1. ZrTiGe2 in Pmma: PET-OMat-S (machine-learned potential) bulk elastic modulus 111 GPa
2. ScIn3N4 in Pm-3m: DFT-PBE bulk elastic modulus 168 GPa